Computed values

When an ordered alloy with Si on 1 of 16 Cu sites in Cu (Fm-3m) (neutral Cu15Si cell of symmetry Im-3m) is calculated with DFT-r2SCAN (remark: good to about 1 Å³), the volume difference from the pure host crystal per silicon atom is 0.6 Å3.